| Formula | Space group | System | Theory | Remark | net spin magnetisation per cell [Bohr magnetons] | Maximum local spin moment [Bohr magnetons] |
|---|---|---|---|---|---|---|
| trigonal Al4TeSe2S | P3m1 | Cl_{Se} center (site 1 of 2), substituted fraction x = 1/8 | PBE+D3(BJ) | doubtful: the moment doesn't fit the electron count, so bands are partly filled on this k-mesh | 0.779 | 0.037 |
| tetragonal PtK2Cl4 | P4/mmm | neutral V_{K} center, 28-atom supercell | r2SCAN+D3(BJ)-ATM | - | 1 | 0.129 |
| LiNbO3-type SnZnO3 | R3c | Au_{Zn} center, substituted fraction x = 1/8 | PBEsol+U+D3 | - | 1.074 | 0.497 |
| tetragonal C3Si | P-4m2 | neutral V_{C} center (next to 2 C and 2 Si), 32-atom supercell at +1% (001) epitaxial strain | PBE+D3 | doubtful: the moment doesn't fit the electron count, so bands are partly filled on this k-mesh | 1.875 | 0.571 |
| tetragonal Cr2MnS4 | I41/amd | In_{Mn} center, substituted fraction x = 1/4 | DFT-PBE | doubtful: the moment doesn't fit the electron count, so bands are partly filled on this k-mesh | 9.112 | 4.039 |
| MgZn3O4 | Pm | N substituting for O (site 3 of 4), 6.25% N | vdW-DF-C09 | - | 1 | 0.509 |
| trigonal Ga2InPAs2 | P3m1 | Si_{Ga} center (next to 1 As and 3 P), x_Si = 12.5% | DFT-PBE | doubtful | 0.328 | 0.036 |
| GaAl4As5 | Cm | Pb substituting for Al (site 4 of 4), 1 in 20 | DFT-r2SCAN | - | 0.999 | 0.094 |
| MgZn4O5 | R3m | neutral Zn vacancy (site 4 of 4), 30-atom cell | SCAN | - | 1.998 | 0.256 |
| trigonal ordered W0.5Mo0.5Se2 | P-3m1 | Bi_{Se} center (site 2 of 4), x_Bi = 12.5% | MS2 | doubtful | 0.131 | 0.098 |
| Mg2SnGeO6 | R3 | neutral Sn vacancy, 40-atom cell | DFT-PBE | - | 4 | 0.506 |
| W3MoTe8 | P-6m2 | neutral W vacancy (site 2 of 2), 36-atom cell | DFT-PBEsol | doubtful | 0.254 | 0.106 |